Computed values

PBEsol on HSE06 geometries run on beta-silicon nitride, complex of a N vacancy and a substitutional P impurity at the Si site (V_N–P_Si), charge -1, spin 1/2, on the N site with 3 Si at a mean 1.74 Å, about C1 symmetry, nucleus: N with 3 Si at 1.72 to 1.81 Å, 3.3 Å from the atom with the most spin (remark: this charge is never the stable one) finished: isotropic ¹⁴N hyperfine coupling a = 31.0 MHz, axial ¹⁴N hyperfine coupling b (A∥ = a + 2b) = 1.51 MHz, quadrupole coupling eQVzz/h of ¹⁴N = -2.13 MHz, net spin on the atom (in its Voronoi cell) = 0.047 electrons